La2PAs in Imma by PBEsol -> formation energy -1.55 eV per atom